DFT results

Be1 Ge2 N4 Zn1 (I-4), Pb replacing Ge (site 2 of 2), sublattice concentration 1/10 / HSE06 hybrid DFT (remark: doubtful: it includes the strain energy of another functional's geometry) / ΔE_sub 3.48 eV
CdHgS2 (Pna21), Se substituting for S (site 2 of 2), 1 in 16 / GGA-PBEsol / ΔE_sub 0.10 eV
tetragonal YC2 (I4/mmm), Hf replacing Y, sublattice concentration 1/8 / DFT-LDA (remark: doubtful: it includes the strain energy of another functional's geometry) / ΔE_sub 0.76 eV
Ti4MoC4N (R-3m), Bi substituting for Mo, 1 in 4 / DFT-LDA (remark: doubtful: it includes the strain energy of another functional's geometry) / ΔE_sub 8.46 eV
Ca1 H1 Sb1 Zn1 (R3m), Sn replacing Sb, sublattice concentration 1/8 / GGA-PBEsol / ΔE_sub 0.92 eV
Gd2 O4 Zn1 (C2/m), Ag replacing Zn, sublattice concentration 1/4 / SOGGA11 (remark: doubtful: it includes the strain energy of another functional's geometry) / ΔE_sub 2.87 eV
Cu1 Mg5 O6 (C2/m), Fe replacing Cu, sublattice concentration 1/4 / r2SCAN meta-GGA / ΔE_sub -1.55 eV
C1 Ge6 Si5 (Pm), P replacing Si (site 2 of 5), sublattice concentration 1/10 / GGA-PBEsol / ΔE_sub 0.02 eV
NbO-type MoN, O replacing N, sublattice concentration 1/12 / PBEsol+D3(BJ)-ATM / ΔE_sub -2.37 eV
ZrMo2ReS8 (Pmm2), Fe substituting for Mo (site 2 of 2), 1 in 4 / rVV10 / ΔE_sub 1.27 eV
Fe1 Li1 O8 W2 (C2/c), Ni replacing Fe, sublattice concentration 1/4 / r2SCAN meta-GGA (remark: not the ground state; doubtful: two programs disagree under PBEsol) / ΔE_sub 2.12 eV
SrWO4 (C2/c), Re substituting for W, 1 in 4 / GGA-PBEsol / ΔE_sub 3.19 eV
F6 Pd1 Zn1 (R-3), Cd replacing Zn, sublattice concentration 1/4 / MACE-MPA-0 (machine-learned potential) / ΔE_sub 0.43 eV
Cu1 S8 Sc4 Y1 (R3m), As replacing S (next to 1 Cu and 3 Sc), sublattice concentration 1/16 / GGA-PBEsol / ΔE_sub 2.63 eV
Co1 Pt1 Se4, Ga replacing Co in a sheet, sublattice concentration 1/6 / SevenNet-l3i5 (machine-learned potential) / ΔE_sub -0.62 eV
SnFBr (P21/m), O substituting for F, 1 in 12 / r2SCAN meta-GGA (remark: doubtful: it includes the strain energy of another functional's geometry) / ΔE_sub 2.24 eV